DFT results

[PBE] intermetallic SrPtIn2 [Cmcm]: net magnetization = 0.00 μB/atom
[r2SCAN] intermetallic NaBaCd4 [F-43m]: calculated density = 6.13 g cm⁻³, energy of cohesion = 1.47 eV atom⁻¹, total density of states (TDOS) at EF = 0.53 per eV per atom
[r2SCAN] cesium nickel arsenide Cs2NiAs2 [Cmcm]: atomic volume = 34.1 Å³ per atom
[r2SCAN+U fit to orders] tungsten molybdenum fluoride WMoF6 [P4/mmm], transition: Néel: mean-field Néel temperature T_N from energy mapping = 410 K, Curie–Weiss temperature ΘCW from exchange parameters fitted to magnetic orderings = -410 K, magnon bandwidth from energy mapping = 74 meV, magnon velocity from energy mapping = 25.6 km/s
[r2SCAN] intermetallic ZrNb3 [P4/nmm]: atomic volume = 19.3 Å³ per atom
[r2SCAN] zinc molybdenum sulfide ZnMo3S4 [P1]: calculated density = 5.62 g cm⁻³, energy above the lowest-energy combination of other phases = 12 meV per atom, energy of cohesion = 4.56 eV atom⁻¹
[HSE06] magnesium tin oxide MgSnO3 [R3c]: computed band-gap energy = 4.14 eV [measured: MgSnO3 (phase not stated): optical gap 3.38 eV (film, direct allowed, spray-deposited from 1:1 Mg:Sn solution, annealed at 500 C, Tauc plot)]
[PBE] cesium platinum phosphide Cs2PtP2 [Cmcm]: E_form = -0.31 eV atom⁻¹
[r2SCAN] potassium lanthanum cobalt phosphide KLaCo4P4 [P4/mmm]: energy above the lowest-energy combination of other phases = 27 meV per atom, total density of states (TDOS) at EF = 0.56 per eV per atom
[HSE06] lutetium aluminum oxide LuAlO3 [P6_3/mmc]: computed Eg (direct) = 5.68 eV
[r2SCAN0] SiO2 [C2221]: E_form = -3.09 eV atom⁻¹ [measured: SiO2 (alpha, P3121): formation enthalpy -910.94 kJ/mol (298 K)]
[r2SCAN+D4] SbPO2F4 [P-1]: calculated density = 3.57 g cm⁻³, energy above the lowest-energy combination of other phases = 15 meV per atom
[HSE06] RbGeI3 [P2_12_12_1]: computed Eg (direct) = 2.93 eV
[r2SCAN] intermetallic Ba2Zn3Ga [P6/mmm]: E_form = -0.27 eV atom⁻¹
[r2SCAN+U] Na3Ni4O8 [C2/m]: calculated density = 4.66 g cm⁻³, energy above the lowest-energy combination of other phases = 0 meV per atom
[PBE] KNaO [P4/nmm]: computed band-gap energy = 2.15 eV
[r2SCAN] KMnH3 [P63/mmc]: atomic volume = 14.5 Å³ per atom
[PBEsol+DMFT at 600 K with a fixed double counting, paramagnetic] intermetallic Lu6Co6Ni16Al [Fm-3m], double counting: fixed, kelvin: 600: band gap of the paramagnetic state from DMFT = 0.0 eV
[r2SCANh] Pb2BaTeO6 [Cm]: net magnetization = 0.00 μB/atom
[r2SCAN+U] Na5Co2F12 [P-1]: atomic volume = 12.4 Å³ per atom
[r2SCAN+rVV10] intermetallic CsK2Au3Bi2 [P6_3/mmc]: bulk modulus B0 = 19 GPa
[HSE06] potassium sodium scandium bromide K2NaScBr6 [Fm-3m]: computed band-gap energy = 4.51 eV
[r2SCAN] cesium bismuth hafnium oxide CsBiHf2O6 [Pmc2_1]: calculated density = 8.87 g cm⁻³, energy of cohesion = 6.10 eV atom⁻¹
[PBE] AlSb [F-43m]: calculated density = 4.09 g cm⁻³, energy above the lowest-energy combination of other phases = -174 meV per atom, energy of cohesion = 3.24 eV atom⁻¹ [measured: density 4.26 g/cm³ (300 K), cohesive energy 3.3 eV per atom (zincblende)]
[r2SCAN+U] manganese platinum fluoride MnPtF6 [Fm-3m]: net magnetization = 0.00 μB/atom
[r2SCAN] calcium manganese molybdenum oxide Ca2MnMoO6 [R3]: calculated density = 4.52 g cm⁻³, energy of cohesion = 5.67 eV atom⁻¹
[PBE] intermetallic YFeCo2 [R-3m]: maximum local moment m_max = 2.52 μ_B, volume magnetization μ0M = 0.88 T, magnitude of the spin polarization at the Fermi level = 45 %, energy of the lowest non-ferromagnetic order relative to the ferromagnetic state = 93 meV per magnetic atom
[HSEsol] rubidium tin bromide RbSn2Br5 [I4/mcm]: E_form = -1.11 eV atom⁻¹
[r2SCAN+U fit to orders] iron vanadium oxide Fe3VO6 [Pna2_1], transition: Curie: Curie–Weiss temperature ΘCW from exchange parameters fitted to magnetic orderings = -1099 K
[r2SCAN+rVV10] ScBC [P6_3/mmc]: E_form = -0.69 eV atom⁻¹
[HSE06] Fr2MgSnTe4 [C2/c]: computed band-gap energy = 1.35 eV
[r2SCAN] intermetallic YMgCo2Ni2 [Imm2]: net magnetization = 0.57 μB/atom